Simulation summary

The vacancy–beryllium complex (Va_As–Be_Ga) in ZB gallium(III) arsenide (spin state with total moment 0 μB for defect charge 0 and 1 μB for defect charge -1, metastable form of the defect at charge 0) was studied in hybrid DFT (HSE06) (remark: one charge is never the lowest (negative U); one vibration describes it poorly; such barriers missed their lab check, and real ones can be far lower), where its E_b,n (classical, CC diagram, q = 0 before capture) equals 0.03 eV and its Marcus barrier for electron capture in charge state 0 equals 0.02 eV.

The vacancy–carbon complex (Va_N–C_Si) in β-trisilicon tetranitride (N site, CN = 3 (Si), d_avg = 1.74 Å, M = 1 μB (q = -2), 0 μB (q = -3), metastable at q = -2) was studied in HISS (remark: it has rearranged away from the named sites; the same atoms are lower as another defect; from an extrapolated curve; such barriers missed their lab check, and real ones can be far lower), where its classical h⁺ capture barrier (CCD curve crossing, q_initial = -3) equals 1.81 eV.

Within DD-r2SCAN, N on O's site next to a vacancy of O in bixbyite In2O3 (space group Ia-3) (net spin 0 μB at charge +3 and 1 μB at charge +2, in a metastable form at charge +2) (remark: one charge is never the lowest (negative U); the pair isn't bound at some charges; the host also self-traps holes; such barriers missed their lab check, and real ones can be far lower) is found to have a classical h⁺ capture barrier (CCD curve crossing, q_initial = +2) of 1.45 eV.

Within hybrid DFT (HSE06), Sc on Al's site next to a vacancy of Al in wurtzite AlN (space group P63mc) (net spin 2 μB at charge +1 and 3 μB at charge 0, in a metastable form at charge 0) (remark: the spin is unsure; may be a broken-symmetry spin state; the pair isn't bound at some charges; such barriers missed their lab check, and real ones can be far lower) is found to have a classical h⁺ capture barrier (CCD curve crossing, q_initial = 0) of 0.09 eV and a ΔE_b for h⁺ capture (Marcus), initial charge state 0 of 0.11 eV.

Hydrogen at an interstitial site (H_i) in rock-salt magnesia (N↑ − N↓ equivalent to 0 μB at q = +1 and 1 μB at q = 0) was studied in DD-r2SCAN (remark: one charge is never the lowest (negative U); one vibration describes it poorly; from an extrapolated curve; such barriers missed their lab check, and real ones can be far lower), where its E_b,n (classical, CC diagram, q = +1 before capture) equals 0.27 eV and its Marcus barrier for electron capture in charge state +1 equals 0.22 eV.

B on C's site next to a vacancy of C in 4H-SiC (space group P63mc) (on the quasi-cubic site of C and the quasi-cubic site of C, net spin 0 μB at charge +1 and 1 μB at charge 0) was studied in DFT (r2SCAN) (remark: from an extrapolated curve; such barriers missed their lab check, and real ones can be far lower), where its E_b,n (classical, CC diagram, q = +1 before capture) equals 0.19 eV.

Substitutional silicon on the aluminum site (Si_Al) in theta-aluminium oxide (Al site in a shell of 4 O, mean radius 1.77 Å, charge states +1 and 0 with net moments of 0 μB and 1 μB respectively) was studied in DFT (r2SCAN) (remark: one charge is never the lowest (negative U); such barriers missed their lab check, and real ones can be far lower), where its classical h⁺ capture barrier (CCD curve crossing, q_initial = 0) equals 0.94 eV.

Within HISS, the oxygen–hydrogen complex (O_i–H_i) in β-gallia (space group #12) (spin state with total moment 1 μB for defect charge 0 and 0 μB for defect charge -1, metastable form of the defect at charge 0) (remark: one charge is never the lowest (negative U); such barriers missed their lab check, and real ones can be far lower) is found to have an E_b,n (classical, CC diagram, q = 0 before capture) of 0.04 eV and a Marcus barrier for electron capture in charge state 0 of 0.10 eV.

Within DD-r2SCAN, substitutional tin on the titanium site (Sn_Ti) in anatase (titania) (N↑ − N↓ equivalent to 1 μB at q = +1 and 0 μB at q = 0) (remark: such barriers missed their lab check, and real ones can be far lower) is found to have an E_b,n (classical, CC diagram, q = +1 before capture) of 0.69 eV.

A gallium antisite on the phosphorus site (Ga_P) in 3C-gallium(III) phosphide (N↑ − N↓ equivalent to 3 μB at q = +1 and 2 μB at q = 0) was studied in DD-r2SCAN (remark: the spin is unsure; from an extrapolated curve; such barriers missed their lab check, and real ones can be far lower), where its E_b,n (classical, CC diagram, q = +1 before capture) equals 1.58 eV.

Within hybrid DFT (HSE06), substitutional sulfur on the oxygen site (S_O) in quartz-type germanium oxide (spin state with total moment 0 μB for defect charge +2 and 1 μB for defect charge +1, metastable form of the defect at charge +2) (remark: the same atoms are lower as another defect; a lower electronic state was found; the carrier changes its orbital on the way; one vibration describes it poorly; such barriers missed their lab check, and real ones can be far lower) is found to have a classical h⁺ capture barrier (CCD curve crossing, q_initial = +1) of 0.49 eV and a ΔE_b for h⁺ capture (Marcus), initial charge state +1 of 0.23 eV.

Substitutional arsenic on the oxygen site (As_O) in monoclinic zirconium oxide (space group #14) (O site, CN = 3 (Zr), d_avg = 2.09 Å, M = 1 μB (q = +6), 0 μB (q = +5), metastable at q = +5) was studied in DFT (r2SCAN) (remark: it has rearranged away from the named sites; one charge is never the lowest (negative U); an unsure charge correction; such barriers missed their lab check, and real ones can be far lower), where its E_b,n (classical, CC diagram, q = +6 before capture) equals 1.39 eV.

Within HISS, the magnesium–cadmium complex (Mg_Ga–Cd_Ga) in wurtzite gallium(III) nitride (space group #186) (N↑ − N↓ equivalent to 1 μB at q = -1 and 0 μB at q = -2) (remark: the pair isn't bound at some charges; from an extrapolated curve; such barriers missed their lab check, and real ones can be far lower) is found to have a classical h⁺ capture barrier (CCD curve crossing, q_initial = -2) of 0.45 eV.

The nitrogen–nitrogen complex (N_O–N_O) in monoclinic hafnium dioxide (O sites with 3 Hf ligands, mean bond length 2.08 Å, and 3 Hf ligands, mean bond length 2.08 Å, net spin moment 1 μB when the charge is +3 and 2 μB when it is +2, metastable geometry at charge +3) was studied in DFT (r2SCAN) (remark: it has rearranged away from the named sites; the spin is unsure; the host also self-traps holes; from an extrapolated curve; such barriers missed their lab check, and real ones can be far lower), where its classical h⁺ capture barrier (CCD curve crossing, q_initial = +2) equals 0.00 eV.

Substitutional ruthenium on the zinc site (Ru_Zn) in wurtzite zinc(II) oxide (space group #186) (spin state with total moment 4 μB for defect charge +2 and 5 μB for defect charge +1, metastable form of the defect at charge +2) was studied in DFT (r2SCAN) (remark: one vibration describes it poorly; from an extrapolated curve; such barriers missed their lab check, and real ones can be far lower), where its E_b,n (classical, CC diagram, q = +2 before capture) equals 0.24 eV, its Marcus barrier for electron capture in charge state +2 equals 0.06 eV and its ΔE_b for h⁺ capture (Marcus), initial charge state +1 equals 0.21 eV.

Within hybrid DFT (HSE06), the hydrogen–fluorine complex (H_i–F_O) in hafnium zirconate (space group #7) (1Hf+2Zr-coordinated O site (mean 2.11 Å), net spin polarization 1 μB in the -1 charge state and 0 μB in the -2 charge state) (remark: one charge is never the lowest (negative U); one vibration describes it poorly; such barriers missed their lab check, and real ones can be far lower) is found to have an E_b,n (classical, CC diagram, q = -1 before capture) of 0.43 eV.